First-principles data

The etch step (*NH)(*O)2SiF + HF(g) + HF(g) → (*NH)(*O)SiF2 + *OH + HF(g) (HF breaking the Si-O back bond, with a second HF as the proton's relay; NH in place of one of the site's O neighbours) on α-cristobalite SiO$_{2}$(101) slab terminated by 4.9 single Si–OH groups per nm² of surface (periodic slab with a lateral area of 1.63 nm²) was studied in RPBE//r2SCAN+rVV10 (remark: not checked against measurements; a better way to the gas may need less), where its E$_{des}$ of the gaseous product equals 0.25 eV.